1. Mo(110) with adsorbed CF₃COOH and no other surface species or termination layer, undissociated, 0.89 molecules/nm²: vdW-DF2 shortest C-Mo bond length between adsorbate and surface 2.27 Å